[r2SCAN+rVV10] rearranged OH-terminated amorphous Al2O3 with 3.6 OH/nm² replaced by Br, in-plane supercell area: 1.11 nm2 (remark: a rebuilt layer, which a real surface needn't reach; from a provisional projection; one patch of a glass that a learned potential made): mean Br-Al ICOHP for added Br bonded to 1 Al = -6.72 eV, mean Br-Al bond order (ICOBI) for added Br bonded to 1 Al = 0.86